| crystal | system | method | remark | thermochemical onset at 0 K [eV] |
|---|---|---|---|---|
| the gas-phase dissociative ionization e⁻ + SiF2Br2 → SiFBr2⁺ + F + 2 e⁻ | - | ωB97M-V//ωB97X-D3(BJ) | not checked against measurements | 14.47 |
| gas-phase dissociative ionization e⁻ + VO(OiPr)2 → V(OiPr)2⁺ + O + 2 e⁻ | - | B2GP-PLYP-D3(BJ)//ωB97X-D3(BJ) | not checked against measurements | 13.12 |
| gas-phase electron-impact dissociative ionization GaCl2Br + e⁻ → Cl⁺ + GaClBr + 2e⁻ | - | PBE0-D3(BJ)//ωB97X-D3(BJ) | not checked against measurements | 16.99 |
| Ir(SiH3)(CO)⁺ (isomerized) + CO + 2e⁻ channel in electron-impact ionization of gas-phase Ir(SiH3)(CO)2 | - | ωB97M-V//ωB97X-D3(BJ) | not checked against measurements; unsure, as CCSD(T) disagrees | 9.30 |
| the gas-phase ion-pair formation e⁻ + dmp → (CH3)2NCH2CH2CH⁺ (rearranged) + H⁻ + e⁻ | parent molecule: 3-dimethylaminopropyl radical | B2GP-PLYP-D3(BJ)//ωB97X-D3(BJ) | not checked against measurements | 8.49 |
| CH3⁻ + Cl dissociation channel of electron attachment to an isolated CH3Cl molecule | - | CCSD(T)//ωB97X-D3(BJ) | not checked against measurements | 3.44 |
| gas-phase dissociative electron attachment e⁻ + Mo(EtCp)2H → Mo(EtCp)H + EtCp⁻ | - | PBE0-D3(BJ)//ωB97X-D3(BJ) | not checked against measurements; a ground state's spin is unsure | 3.30 |
| the gas-phase dissociative ionization e⁻ + Co(acac)2 → Co(acac) + acac⁺ (rearranged) + 2 e⁻ | acac: acetylacetonato | PBE0-D3(BJ)//ωB97X-D3(BJ) | not checked against measurements | 12.97 |
| the gas-phase dissociative ionization e⁻ + AsFBr → AsBr + F⁺ + 2 e⁻ | - | CCSD(T)//ωB97X-D3(BJ) | not checked against measurements | 21.60 |
| gas-phase dissociative ionization e⁻ + Si(NMe2)2(OMe) → Si(NMe2)2 + OCH3⁺ (rearranged) + 2 e⁻ | - | ωB97M-V//ωB97X-D3(BJ) | not checked against measurements | 9.91 |
| gas-phase electron-impact dissociative ionization e + AlCl(OH) → AlCl⁺ + OH + 2e | - | B2GP-PLYP-D3(BJ)//ωB97X-D3(BJ) | not checked against measurements | 12.56 |
| gas-phase electron-impact dissociative ionization Y(SiH3)Cl2 + e⁻ → Cl⁺ + Y(SiH3)Cl + 2e⁻ | - | r2SCAN-D4//ωB97X-D3(BJ) | not checked against measurements | 18.38 |
| gas-phase DEA reaction SiHFBrI + e⁻ → SiFBrI + H⁻ | - | B2GP-PLYP-D3(BJ)//ωB97X-D3(BJ) | not checked against measurements | 3.19 |
| the gas-phase ion-pair formation e⁻ + BeO → Be⁺ + O⁻ + e⁻ | - | r2SCAN-D4//ωB97X-D3(BJ) | not checked against measurements | 12.02 |
| gas-phase electron-impact dissociative ionization RuF2Cl2 + e⁻ → Cl⁺ + RuF2Cl + 2e⁻ | - | CCSD(T)//ωB97X-D3(BJ) | not checked against measurements; some of this molecule's thresholds have a large triples correction; a ground state's spin is unsure | 15.01 |
| gas-phase dissociative ionization e⁻ + HfCpBr2 → HfCpBr + Br⁺ + 2 e⁻ | - | r2SCAN-D4//ωB97X-D3(BJ) | not checked against measurements; a ground state's spin is unsure | 16.54 |
| NSi2H6⁻ + GeCl3 fragmentation channel in DEA to gaseous GeCl3(NSi2H6) | - | ωB97M-V//ωB97X-D3(BJ) | not checked against measurements | 0.84 |
| the gas-phase dissociative electron attachment e⁻ + YFCl2 → YFCl⁻ + Cl | - | CCSD(T)//ωB97X-D3(BJ) | not checked against measurements | 3.78 |
| the gas-phase dissociative electron attachment e⁻ + PhCF3 → C7H4F3⁻ (SMILES FC(F)(F)c1[c]cccc1) + H | parent molecule: trifluoromethylbenzene | B2GP-PLYP-D3(BJ)//ωB97X-D3(BJ) | not checked against measurements | 3.11 |
| the gas-phase dissociative ionization e⁻ + CrO2(OH)2 → CrO2(OH) + OH⁺ + 2 e⁻ | - | ωB97M-V//ωB97X-D3(BJ) | not checked against measurements; unsure, as CCSD(T) disagrees; the double hybrid and the other functionals disagree | 16.16 |
| the gas-phase dissociative electron attachment e⁻ + AsH(iPr) → AsH⁻ + iPr | - | B2GP-PLYP-D3(BJ)//ωB97X-D3(BJ) | not checked against measurements | 1.29 |
| gas-phase dissociative electron attachment e⁻ + SbH2(NHMe) → SbH2 + NHMe⁻ | - | PBE0-D3(BJ)//ωB97X-D3(BJ) | not checked against measurements | 1.94 |
| dissociative electron ionisation of an isolated H2NCH2CH2NH2 molecule into NH2CHCH2NH2⁺, atomic hydrogen and 2 outgoing electrons | parent molecule: ethylenediamine | r2SCAN-D4//ωB97X-D3(BJ) | - | 9.15 |
| gas-phase dissociative electron attachment e⁻ + Mo(NtBu)2(NH2) → Mo(NtBu)2⁻ + NH2 | - | PBE0-D3(BJ)//ωB97X-D3(BJ) | not checked against measurements | 2.67 |
| electron-impact fragmentation of ZrClI gas into the cation ZrI⁺ and the atomic anion Cl⁻ | - | r2SCAN-D4//ωB97X-D3(BJ) | not checked against measurements | 8.23 |
| gas-phase dissociative ionization e⁻ + SiH2F(NsBu2) → SiHF(NsBu2)⁺ + H + 2 e⁻ | - | r2SCAN-D4//ωB97X-D3(BJ) | not checked against measurements | 9.96 |
| gas-phase electron-impact dissociative ionization CH2CN + e⁻ → N⁺ + CH2C + 2e⁻ | parent molecule: cyanomethyl radical | r2SCAN-D4//ωB97X-D3(BJ) | not checked against measurements | 21.49 |
| gas-phase dissociative ionization e⁻ + SiMe(NH2)2 → Si(NH2)2 + CH3⁺ + 2 e⁻ | - | ωB97M-V//ωB97X-D3(BJ) | not checked against measurements | 11.26 |
| gas-phase ion-pair formation e⁻ + SiH2Et → SiH2⁻ + C2H5⁺ + e⁻ | - | r2SCAN-D4//ωB97X-D3(BJ) | not checked against measurements | 9.62 |
| gas-phase DEA channel YCl3(PH3) + e⁻ → YCl2(PH3)⁻ (as loosely bound fragments) + Cl | - | B2GP-PLYP-D3(BJ)//ωB97X-D3(BJ) | not checked against measurements; a ground state's spin is unsure | 4.59 |
| gas-phase DEA reaction WSF4 + e⁻ → WF4 + S⁻ | - | CCSD(T)//ωB97X-D3(BJ) | not checked against measurements | 2.83 |
| the gas-phase dissociative ionization e⁻ + Hf(OiPr)2 → Hf(OiPr) + OiPr⁺ (rearranged) + 2 e⁻ | - | B2GP-PLYP-D3(BJ)//ωB97X-D3(BJ) | not checked against measurements | 11.00 |